{"compound": "HCOOH adsorbed on Mo(321) with an Br precoverage of 6.3 nm⁻²", "system": "surface cell area 1.11 nm²", "method": "optB88-vdW//rev-vdW-DF2", "remark": "the same calculation in rev-vdW-DF2 missed its lab check on clean surfaces", "adsorption energy, with more negative values meaning stronger binding [eV]": -0.87, "adsorption energy penalty vs. the clean surface (positive = weaker binding) [eV]": 0.89}
{"compound": "RuCp2 adsorbed on amorphous Si3N4 with 4.3 F and 4.3 NH per nm²", "system": "associative (non-dissociative) adsorption at 0.86 nm⁻²", "method": "r²SCAN+rVV10", "remark": "not checked against measurements; one small patch, and a learned potential made the glass; the surface is metastable, as it has a lower form", "E_ad (negative values indicate attraction to the surface) [eV]": -0.65}
{"compound": "Ta(NtBu)(NEt2)3 adsorbed on a free monolayer of WS2", "system": "associative (non-dissociative) adsorption at 0.72 nm⁻²", "method": "r²SCAN+rVV10", "remark": "not checked against measurements", "E_ad (negative values indicate attraction to the surface) [eV]": -1.03}
{"compound": "Al(N(CH3)2)3 adsorbed on Al-terminated RuAl(100) precovered with 3.1 N(CH3)2 per nm²", "system": "surface cell area 1.61 nm²", "method": "optB88-vdW//rev-vdW-DF2", "remark": "the same calculation in rev-vdW-DF2 missed its lab check on clean surfaces; the layer rearranges into a higher form than its reference, and a lower one may exist; the search may have missed a lower arrangement of the layer", "adsorption energy, with more negative values meaning stronger binding [eV]": -2.48, "adsorption energy penalty vs. the clean surface (positive = weaker binding) [eV]": 0.57}
{"compound": "CH3CH(CH3)OH adsorbed on Rh(111) with an Cl precoverage of 6.0 nm⁻²", "system": "surface cell area 1.01 nm²", "method": "optB88-vdW//rev-vdW-DF2", "remark": "the same calculation in rev-vdW-DF2 missed its lab check on clean surfaces", "adsorption energy, with more negative values meaning stronger binding [eV]": -1.01, "adsorption energy penalty vs. the clean surface (positive = weaker binding) [eV]": -0.12}
{"compound": "Ti(N(CH3)2)2Cl2 adsorbed on Si-terminated C54-TiSi2(111) precovered with 8.8 Cl per nm²", "system": "1.36 nm² cell", "method": "r²SCAN+rVV10//rev-vdW-DF2", "remark": "the same calculation in rev-vdW-DF2 missed its lab check on clean surfaces; the surface itself rearranges; the layer rearranges into a lower form than its reference; the search may have missed a lower arrangement of the layer; may include a further rebuilding of the surface", "adsorption energy, with more negative values meaning stronger binding [eV]": -0.61}
{"compound": "SiF3CH3(ads) on HfSi(210) (Si-term., b < c < a)", "method": "r²SCAN+rVV10//rev-vdW-DF2", "remark": "the same calculation in rev-vdW-DF2 missed its lab check", "adsorption energy, with more negative values meaning stronger binding [eV]": -0.69, "E_form using CH4, SiH4, HF and H2 gases as references [eV]": -4.80}
{"compound": "EtNH2 adsorbed on Si(111), with one H on each top Si atom", "system": "associative (non-dissociative) adsorption at 0.87 nm⁻²", "method": "ωB97M-V//r²SCAN+rVV10", "remark": "not checked against measurements", "E_ad (negative values indicate attraction to the surface) [eV]": -0.27}
{"compound": "hexafluorobutadiene adsorbed on Si0.5Ge0.5(100), with OH on each dimer's Si and H on its Ge, on alternate sides of the row", "system": "associative (non-dissociative) adsorption at 0.82 nm⁻²", "method": "r²SCAN+rVV10", "remark": "not checked against measurements; one random arrangement of the alloy; at best metastable, as a reacted form is lower in r2SCAN+rVV10", "E_ad (negative values indicate attraction to the surface) [eV]": -0.50}
{"compound": "WCl5 adsorbed on Si-terminated tetragonal WSi2(112) precovered with 3.2 N(CH3)2 per nm²", "system": "1.24 nm² cell", "method": "rev-vdW-DF2", "remark": "this method missed its lab check on clean surfaces", "adsorption energy, with more negative values meaning stronger binding [eV]": -1.96, "adsorption energy penalty vs. the clean surface (positive = weaker binding) [eV]": 0.94}
{"compound": "CH3OH adsorbed on Ir(211) precovered with 1.6 (EtCp) per nm²", "system": "1.82 nm² cell", "method": "RPBE//rev-vdW-DF2", "remark": "the same calculation in rev-vdW-DF2 missed its lab check on clean surfaces", "adsorption energy, with more negative values meaning stronger binding [eV]": -0.07}
{"compound": "CoCp2 adsorbed on fluorinated β-Ga2O3(010), with 2.9 terminal F and 8.7 bridging F per nm²", "system": "associative (non-dissociative) adsorption at 0.73 nm⁻²", "method": "ωB97M-V//r²SCAN+rVV10", "remark": "not checked against measurements; the surface is metastable, as it has a lower form; a bond of the surface opens", "E_ad (negative values indicate attraction to the surface) [eV]": -1.70}
{"compound": "MgCp2 adsorbed on amorphous Al2O3 with 7.2 F per nm²", "system": "coverage 0.90 per nm², intact", "method": "ωB97M-V//r²SCAN+rVV10", "remark": "not checked against measurements; partly dissociated, with a bond stretched by over 18%; one small patch, and a learned potential made the glass; the surface is metastable, as it has a lower form; a bond of the surface opens", "E_ad (negative values indicate attraction to the surface) [eV]": -1.83}
{"compound": "H2O adsorbed on Ru(0001) precovered with 1.3 hfac per nm²", "system": "1.59 nm² cell, hfac: hexafluoroacetylacetonate", "method": "RPBE//rev-vdW-DF2", "remark": "the same calculation in rev-vdW-DF2 missed its lab check on clean surfaces", "adsorption energy, with more negative values meaning stronger binding [eV]": -0.56}
{"compound": "MoCl4 adsorbed on Si-terminated Mo3Si(110) precovered with 7.4 CH3 per nm²", "system": "1.35 nm² cell", "method": "optB88-vdW//rev-vdW-DF2", "remark": "the same calculation in rev-vdW-DF2 missed its lab check on clean surfaces; the layer has a lower arrangement that the search missed", "adsorption energy, with more negative values meaning stronger binding [eV]": -0.48}
{"compound": "HCOOH adsorbed on bare monoclinic HfO2(001)", "system": "coverage 0.95 per nm², intact", "method": "ωB97M-V//r²SCAN+rVV10", "remark": "the surface is metastable, as it has a lower form; at best metastable, as a reacted form is lower in r2SCAN+rVV10; a bond of the surface opens", "E_ad (negative values indicate attraction to the surface) [eV]": -2.91}
{"compound": "CH3I on Al/Cu-terminated θ-CuAl2(101)", "method": "r²SCAN+rVV10//rev-vdW-DF2", "remark": "the same calculation in rev-vdW-DF2 missed its lab check", "adsorption energy, with more negative values meaning stronger binding [eV]": -0.43, "formation energy relative to CH4(g), HI(g) and H2(g) [eV]": 0.30}
{"compound": "Al(MeCp)(CH3)2 adsorbed on Al-terminated D023-ZrAl3(110)", "method": "rev-vdW-DF2", "remark": "this method missed its lab check; some starts fell apart, so it may be short-lived", "adsorption energy, with more negative values meaning stronger binding [eV]": -1.58, "E_form (ref. Al(s), CH4(g), H2(g)) [eV]": 6.03}
{"compound": "Mo(C6H6)2 adsorbate on a tetragonal MoSi2(112) slab with Si termination and a pre-existing Cl adlayer of 6.1 atoms nm⁻²", "system": "surface cell area 1.65 nm²", "method": "optB88-vdW//rev-vdW-DF2", "remark": "the same calculation in rev-vdW-DF2 missed its lab check on clean surfaces; the surface itself rearranges; includes a transfer of charge that depends on the cell, and is probably overstated; the search may have missed a lower arrangement of the layer; may include a further rebuilding of the surface", "adsorption energy, with more negative values meaning stronger binding [eV]": -1.56, "adsorption energy penalty vs. the clean surface (positive = weaker binding) [eV]": -0.41}